Simulation summary

Calculations on Nb2Ru2Y (I4/mmm, No. 139) with DFT (r2SCAN) yield an elastic constant (C11) of 215 GPa, an elastic constant (C12) of 141 GPa, an elastic constant (C13) of 125 GPa, an elastic constant (C33) of 207 GPa, an elastic constant (C44) of 31.4 GPa and an elastic constant (C66) of 71.6 GPa.
With DFT (r2SCAN), we obtain for Au2CuTa (P4/mmm, No. 123) an elastic constant (C11) of 242 GPa, an elastic constant (C12) of 140 GPa, an elastic constant (C13) of 170 GPa, an elastic constant (C33) of 199 GPa, an elastic constant (C44) of 101 GPa and an elastic constant (C66) of 54.1 GPa.
With r2SCAN+rVV10, we obtain for BiTe5Y5 (C2/m, No. 12) an elastic constant (C46) of -0.4 GPa.
With DFT (r2SCAN), we obtain for filled skutterudite Fe4P12Th an elastic constant (C11) of 385 GPa, an elastic constant (C12) of 64.6 GPa and an elastic constant (C44) of 145 GPa.
Calculations on MnTeS (F-43m) with DFT (r2SCAN) yield an elastic constant (C11) of 55.8 GPa, an elastic constant (C12) of 25.1 GPa and an elastic constant (C44) of 20.1 GPa.
Calculations on Au3Ni2Zn4 (C2/m, No. 12) with DFT (r2SCAN) yield an elastic constant (C46) of -1.7 GPa.
With DFT (r2SCAN), we obtain for AuCuHf (P4/mmm, No. 123) an elastic constant (C11) of 170 GPa, an elastic constant (C12) of 161 GPa, an elastic constant (C13) of 131 GPa, an elastic constant (C33) of 259 GPa, an elastic constant (C44) of 66.8 GPa and an elastic constant (C66) of 110 GPa.
With DFT (r2SCAN), we obtain for ZnIn2SnO6 (R3) an elastic constant (C15) of -6.9 GPa.
With r2SCAN+U, we obtain for Sr3LaMn2O8 (Amm2) an elastic constant (C11) of 239 GPa, an elastic constant (C12) of 80.6 GPa, an elastic constant (C13) of 90.8 GPa, an elastic constant (C22) of 241 GPa, an elastic constant (C23) of 91.0 GPa and an elastic constant (C33) of 265 GPa.
Calculations on CuGa3Ti4 (P4/mmm, No. 123) with DFT (r2SCAN) yield an elastic constant (C11) of 218 GPa, an elastic constant (C12) of 67.3 GPa, an elastic constant (C13) of 97.4 GPa, an elastic constant (C33) of 200 GPa, an elastic constant (C44) of 111 GPa and an elastic constant (C66) of 57.6 GPa.
Calculations on Fe10O11 (P-1, No. 2) with r2SCAN+U yield an elastic constant (C45) of 4.1 GPa, an elastic constant (C46) of 2.6 GPa and an elastic constant (C56) of -6.0 GPa.
With DFT (r2SCAN), we obtain for ZnS (zinc sulfide) (P3m1, No. 156) an elastic constant (C11) of 129 GPa, an elastic constant (C12) of 59.5 GPa, an elastic constant (C13) of 45.0 GPa, an elastic constant (C33) of 148 GPa, an elastic constant (C44) of 30.3 GPa and an elastic constant (C14) of 0.0 GPa.
With DFT (r2SCAN), we obtain for InSc3Se (P21/m, No. 11) an elastic constant (C44) of 45.4 GPa, an elastic constant (C55) of 44.6 GPa, an elastic constant (C66) of 49.4 GPa, an elastic constant (C15) of -1.1 GPa, an elastic constant (C25) of -4.2 GPa and an elastic constant (C35) of -3.6 GPa.
With r2SCAN+rVV10, we obtain for ordered SrSn0.5Ge0.5Te2 (P2/m, No. 10) an elastic constant (C46) of 17.1 GPa.
With DFT (r2SCAN), we obtain for LaMn3Si2 (C2/m, No. 12) an elastic constant (C46) of 8.9 GPa.
With DFT (r2SCAN), we obtain for Zr4CS (C2/m) (remark: elastically unstable) an elastic constant (C46) of -19.2 GPa.
Calculations on K2NdP5O15 (Cc) with DFT (r2SCAN) yield an elastic constant (C46) of -0.2 GPa.
Calculations on C5H5NCl2 (P21/m, No. 11) with r2SCAN+rVV10 yield an elastic constant (C46) of -0.8 GPa.
Calculations on ClO3SmTi (C2/m, No. 12) with DFT (r2SCAN) yield an elastic constant (C46) of 2.7 GPa.
Calculations on La5SSb4 (I4/m, No. 87) with r2SCAN+rVV10 yield an elastic constant (C16) of 20.1 GPa.
Calculations on Ca3SbAs (Pmmn) with r2SCAN+rVV10 yield an elastic constant (C44) of 24.9 GPa, an elastic constant (C55) of 35.9 GPa and an elastic constant (C66) of 27.8 GPa.
With DFT (r2SCAN), we obtain for LaSc2Al3 (P4/mmm) an elastic constant (C11) of 82.9 GPa, an elastic constant (C12) of 59.7 GPa, an elastic constant (C13) of 57.4 GPa, an elastic constant (C33) of 101 GPa, an elastic constant (C44) of 72.1 GPa and an elastic constant (C66) of 78.9 GPa.
Calculations on FeScV (Imma, No. 74) with DFT (r2SCAN) yield an elastic constant (C44) of 59.1 GPa, an elastic constant (C55) of 55.8 GPa and an elastic constant (C66) of 42.8 GPa.
Calculations on Ga7Pt3 (Im-3m, No. 229) with DFT (r2SCAN) yield an elastic constant (C11) of 218 GPa, an elastic constant (C12) of 84.0 GPa and an elastic constant (C44) of 48.8 GPa.
Calculations on Ir2MgPtY3Zn2 (Amm2, No. 38) with DFT (r2SCAN) yield an elastic constant (C11) of 140 GPa, an elastic constant (C12) of 97.8 GPa, an elastic constant (C13) of 97.4 GPa, an elastic constant (C22) of 153 GPa, an elastic constant (C23) of 76.6 GPa and an elastic constant (C33) of 156 GPa.
With DFT (r2SCAN), we obtain for Ti6GaC3 (P21/m) an elastic constant (C44) of 99.0 GPa, an elastic constant (C55) of 96.2 GPa, an elastic constant (C66) of 66.4 GPa, an elastic constant (C15) of -19.0 GPa, an elastic constant (C25) of 11.6 GPa and an elastic constant (C35) of -22.1 GPa.
With DFT (r2SCAN), we obtain for Ir2Ta (I41/amd, No. 141) an elastic constant (C11) of 514 GPa, an elastic constant (C12) of 247 GPa, an elastic constant (C13) of 220 GPa, an elastic constant (C33) of 514 GPa, an elastic constant (C44) of 128 GPa and an elastic constant (C66) of 211 GPa.
With DFT (r2SCAN), we obtain for CuGa2LaPd2 (Cmmm, No. 65) an elastic constant (C11) of 174 GPa, an elastic constant (C12) of 73.6 GPa, an elastic constant (C13) of 92.4 GPa, an elastic constant (C22) of 154 GPa, an elastic constant (C23) of 101 GPa and an elastic constant (C33) of 194 GPa.
Calculations on TiPdCuAu (I-4m2) with DFT (r2SCAN) yield an elastic constant (C11) of 223 GPa, an elastic constant (C12) of 154 GPa, an elastic constant (C13) of 139 GPa, an elastic constant (C33) of 231 GPa, an elastic constant (C44) of 83.0 GPa and an elastic constant (C66) of 23.2 GPa.
With DFT (r2SCAN), we obtain for ordered YAs0.8P0.2 (I4/m, No. 87) an elastic constant (C16) of 17.1 GPa.
With DFT (r2SCAN), we obtain for IrO9P3 (Cc, No. 9) an elastic constant (C46) of 18.5 GPa.
Calculations on Cr8Fe (I4/mmm, No. 139) with DFT (r2SCAN) yield an elastic constant (C11) of 306 GPa, an elastic constant (C12) of 27.6 GPa, an elastic constant (C13) of 23.5 GPa, an elastic constant (C33) of 295 GPa, an elastic constant (C44) of 112 GPa and an elastic constant (C66) of 113 GPa.